Simulation summary

- Si3 V3 W2 (No. 72): r2SCAN meta-GGA elastic modulus c$_{11}$ 444 GPa, elastic modulus c$_{12}$ 160 GPa, elastic modulus c$_{13}$ 136 GPa, elastic modulus c$_{22}$ 472 GPa, elastic modulus c$_{23}$ 136 GPa, elastic modulus c$_{33}$ 418 GPa